Na5LiC6 [Imm2] | optB88-vdW (remark: doubtful) | orientationally averaged effective hole mass (harmonic average): 2.354 m_e
ZrNBr [Pmmn], sheet, 1 layer | LDA | orientationally averaged effective hole mass (harmonic average): 0.443 m_e
Sc8AlInN10 [P4/m] | rSCAN | orientationally averaged effective hole mass (harmonic average): 0.406 m_e
ZnAl2P2I2 [Fmm2] | PBE+D3(BJ) | orientationally averaged effective hole mass (harmonic average): 0.656 m_e
ZnCd3S3Se [Amm2] | RPBE | orientationally averaged effective hole mass (harmonic average): 0.300 m_e
GeBiSbTe4 [P2/m] | rev-vdW-DF2 | orientationally averaged effective hole mass (harmonic average): 0.068 m_e
Sb2SeTe2 [R3m], atomically thin sheet, 1 layer | r²SCAN+D3(BJ) | orientationally averaged effective hole mass (harmonic average): 0.277 m_e
In6Se5S [Cm] | r²SCAN+D3(BJ) | orientationally averaged effective hole mass (harmonic average): 0.239 m_e